Calculated properties

hydroxylated m-ZrO2(-111) slab with 4.5 bridge-bonded OH per nm² of surface, O atom (in C2F3O2; bonded to C, and to Zr of the surface; one of 2 alike) of the adsorbed product of the step OH* + CF3COOH → O2CCF3* + H2O, 0.75 nm⁻² coverage by PBEsol ΔSCF on r²SCAN+rVV10 geometries (remark: not checked against measurements; the product may have lower forms) => chemical shift ΔE_b of the oxygen 1s binding energy relative to oxygen bonded to carbon in CF3COOH vapour -2.36 eV
the aqueous equilibrium [Sn(NH3)(H2O)5]²⁺ ⇌ [Sn(NH3)(OH)(H2O)2]⁺ + 2 H2O + H⁺ by ωB97M-V/SMD//B3LYP-D4 with 12 explicit outer waters (remark: this method missed its lab check; the method's mean absolute error on like measurements is 1.6 log units) => −log K_a at 25 °C 0.8, Δ_rG° at 25 °C 4.5 kJ mol⁻¹
wurtzite-structure Al0.67Sc0.33N with 8.33% of its cation sites occupied by Ga, 0 GPa, one Al28Sc16Ga4N48 quasirandom supercell, spatially uniform +P to −P switching through P6_3/mmc by PBEsol => switched charge density along c divided by two (P_s) 110.2 μC cm⁻²
clean (0001) surface of ruthenium, reaction Hf(NMe2)4 → C8H23HfN4* + H* (by C-H scission; Hf(NMe2)4 = tetrakis(dimethylamido)hafnium) at a full inhibitor layer of thiophene (bound by thiophene → C4H4S*; 2.5 per nm²), less one molecule per cell,, surface cell area 1.57 nm² by rev-vdW-DF2//r²SCAN+rVV10 (remark: not checked against measurements) => saddle-point energy relative to the isolated reactants -0.76 eV, activation energy E_a referenced to the adsorbed state 0.42 eV, ΔE_TS, inhibited minus uninhibited surface, each at its best site 2.07 eV, ΔE, separated reactants → adsorbed products -1.57 eV
gas-phase dissociative electron attachment e⁻ + GaCl(NMe2)2 → Ga(NMe2)2 + Cl⁻ by r²SCAN-D4//ωB97X-D3(BJ) (remark: not checked against measurements) => 0 K thermochemical threshold energy 0.88 eV
clean, distorted cubic TaN(100) surface, surface Ta atom (bonded to 4 N, and to N of the adsorbate; 0.6 Å below the adsorbate-free surface's top heavy atom) beside reacted trisilylamine (split into SiH2 (on N and Ta), 3 × H (on Ta) and H4NSi2 (on N and Ta)), 0.65 nm⁻² coverage by PBEsol ΔSCF on r²SCAN+rVV10 geometries (remark: its lab check passed, but had no case like this; the thin slab distorts; the surface is metastable, as it has a lower form; the slab is probably too thin, so it may be 0.4 eV off; its calibration, in a metal, may not carry over; other products may be lower) => Ta 4f7/2 binding energy (referenced to the Fermi level, calibrated to one measured line) 23.44 eV
bare Cu(111), ordered monolayer of the thiol C11H25NS (R-SH → RS* + ½ H2, R = 11-aminoundecyl), 5.21 molecules per nm², 2 per cell by rev-vdW-DF2 (remark: this kind of calculation missed its lab check; without the metal adatoms that real thiolates bind; such tilts were far too large) => average tilt of the tails away from the perpendicular to the surface 33 °
interstitial hydrogen near the interface between SiO2 and Si(110), 5.2 Å inside a-SiO2 from interface 2, coordinated by 1 O (q = +1) or 1 Si (q = -1) by r2SCAN (remark: one site in one model; a lower state of another sort isn't counted; its depth differs with its charge; the same calculation in HSE06 missed its lab check) => effective correlation energy U (negative for negative-U behavior), charge state 0 -1.22 eV